Simulation summary

Crystal; Space group; System; Theory; Remark; Result
Ag2SiSnSr; I4mm; -; LDA; -; N(E) within ~0.2 eV of EF 0.305 states/eV per atom
BiLi2LuTe4; P2/m; -; optB88-vdW; doubtful; me* 0.24 m0
SrYRu2Si2; P4mm; -; HSE; -; heat of formation -0.80 eV/atom
AsLiSn; P6_3mc; -; GGA-PBEsol; -; "N(E) within ~0.2 eV of EF 0.281 states/eV per atom; c11 71.95 GPa; c12 78.27 GPa; c13 6.26 GPa; c33 50.98 GPa; c44 5.87 GPa"
InO4P; Cmcm; lattice fixed to that of BiPO4; GGA-PBEsol; without LO-TO splitting; top zone-centre optical mode 969 cm-1
AlRhRu; Cmcm; -; LDA; -; N(E) within ~0.2 eV of EF 1.031 states/eV per atom
Br3Cl2In2Tl3; Cm; +2.4% biaxial strain in (001), no Poisson relaxation; GGA-PBEsol; without LO-TO splitting; top zone-centre optical mode 114 cm-1
FeSi2; P4/mmm; +2% uniaxial strain along [001], other dimensions held; HSEsol; without LO-TO splitting; top zone-centre optical mode 550 cm-1